Simulation summary

Crystal	Case	Theory	Remark	Result
clean Ge(001) 2×1	reaction Si3H8(g) → SiH(SiH3)2* + H* (dissociative adsorption; SiH(SiH3)2 goes to the Sn atom and H to the Ge atom) at neighbouring atoms of two dimers in one row (bare Ge and bare Sn), periodic surface cell, 2.56 nm²	HSE06-D3(BJ)//r2SCAN+rVV10	not checked against measurements; a state with two lone dangling bonds may have a lower, spin-polarized form	overall reaction energy, from the separated reactants to the product -1.72 eV
α-cristobalite SiO2(101) with 4.9 single silanols per nm²	reaction Zn-O-H* + InMe3 → Zn-O-InMe2* + CH4 (next cycle's ligand exchange; following O-H* + ZnMe2 → O-ZnMe* + CH4 and then O-ZnMe* + H2O → O-Zn(OH)* + CH4; the grafted Zn is bonded to one O and one OH of the surface), 1.63 nm² cell	RPBE//r2SCAN+rVV10	not checked against measurements; other bonds change too	reaction energy from separated reactants to separated products -0.73 eV; reaction energy ΔEr before product desorption, referenced to the separated reactants -0.66 eV; desorption energy of the gaseous byproduct -0.07 eV
loss of I from SiH2I2* giving SiH2I* + I* on Si-terminated MnP-type RhSi(011), axes b < a < c, pre-dosed with 12.6 Si per nm²	cell cross-section 1.58 nm^2	RPBE//rev-vdW-DF2	not checked against measurements; the search may have missed a lower arrangement of the layer	ΔE_rxn (species adsorbed separately) -1.01 eV
dissociation of adsorbed Si3H8 into SiH3SiH2SiH2* and H* on Si-terminated WSi2(112) (tetragonal phase) bearing 4.0 N(CH3)2 per nm²	cell cross-section 1.24 nm^2	r2SCAN+rVV10//rev-vdW-DF2	not checked against measurements	ΔE_rxn (species adsorbed separately) -0.73 eV
reaction Al(N(CH3)2)2(acac)* → Al(N(CH3)2)2* + acac* on Al/Cu-terminated θ-CuAl2(101)	acac: acetylacetonate	rev-vdW-DF2	this method puts whole depositions too far uphill	ΔE_rxn (species adsorbed separately) 0.45 eV
the reaction Ru(PhEt)(chd)* → Ru(PhEt)* + chd* on Ru(10-11)	PhEt: ethylbenzene, chd: 1,3-cyclohexadiene	rev-vdW-DF2	this method puts whole depositions too far uphill; an adsorbed state has a lower form, perhaps behind a barrier	ΔE_rxn (species adsorbed separately) -2.94 eV
surface step HfF4* + SiCl3* → HfF3* + SiCl3F* at the Si-terminated (210) surface of HfSi (axes b < c < a)	-	optB88-vdW//rev-vdW-DF2	this method puts whole depositions too far uphill	ΔE_rxn (species adsorbed separately) 2.24 eV
reaction Ir(EtCp)* + H* → Ir* + EtCpH* on Ir(100)	EtCpH: 1-ethylcyclopentadiene	r2SCAN+rVV10//rev-vdW-DF2	this method puts whole depositions too far uphill	ΔE_rxn (species adsorbed separately) 0.85 eV
the reaction CH2NCH* → CH2NC* + H* on Al/Cu-terminated η2-CuAl(001) (axes b < c < a)	-	rev-vdW-DF2	not checked against measurements	ΔE_rxn (species adsorbed separately) 0.78 eV
θ-TaN(0001) with Ta termination, bare	etch step CCl4(g) → CCl (on 3 Ta) + 3 Cl (each on 3 Ta) (CCl4 breaking its C-Cl bond), 0.89 nm^2 surface supercell	rev-vdW-DF2//r2SCAN+rVV10	not checked against measurements; its electronic state is in doubt; the surface is metastable, as it has a lower form	reaction energy ΔEr from the isolated reactants to the product -11.12 eV
Pd(111) bearing 3.8 terrace F per nm²	etch step *PdF + *F → PdF2(g) (the Pd is an adatom, and takes F from the terrace), 1.05 nm^2 surface supercell	r2SCAN+rVV10	not checked against measurements; r2SCAN+rVV10's magnetism here may be an artefact	reaction energy with the adsorbed products as the final state -0.77 eV; ΔE_rxn with the product adsorbed in its lowest-energy form found -0.92 eV
diamond(111) otherwise covered with H	reaction SiH3* → SiH2* + H* (decomposition of an adsorbed fragment; the group's H moves to a surface C atom that is two bonds from its site) at two neighbouring top atoms (C-SiH3 and bare C), slab area 0.88 nm² per cell	HSE06-D3(BJ)//r2SCAN+rVV10	not checked against measurements	ΔEr -0.51 eV
a-GeS2	reaction S-S + HCl → S-Cl + H-S of one molecule with one S-S bond, mean value for 3 representative bonds	r2SCAN+rVV10	this method missed its lab check on reaction energies; a learned potential made the glass; many such bonds gave no path	ΔE_rxn (vs. free molecule + empty glass, negative = favourable) 0.50 eV
Ge(110) with one F bonded to every outermost Ge atom	etch step (*Ge)GeF3 + Br(g) → *Ge• + GeBrF3(g) (Br• breaking the last Ge-Ge back bond; once the site has reacted with 2 F2), 1.36 nm^2 surface supercell	HSE06-D3(BJ)//r2SCAN+rVV10 with a ωB97M-V cluster correction	not checked against measurements; other bonds change too; without the halogen atom's spin-orbit coupling	reaction energy from the separated reactants to the separated products -1.51 eV; ΔE from separated reactants to adsorbed products, prior to desorption -2.00 eV
reaction Al(CH3CH(CH2)CH3)2(Me-amd)* → Al(CH3CH(CH2)CH3)2* + Me-amd* on Al-terminated Ni2Al3(10-11)	Me-amd: N,N'-dimethylacetamidinate	RPBE//rev-vdW-DF2	this method puts whole depositions too far uphill	ΔE_rxn (species adsorbed separately) -0.73 eV
H elimination from adsorbed SiHBr3 to adsorbed SiBr3 on Si-terminated ZrSi2(021) (lattice axes c < a < b)	-	rev-vdW-DF2	not checked against measurements	ΔE_rxn (species adsorbed separately) -1.35 eV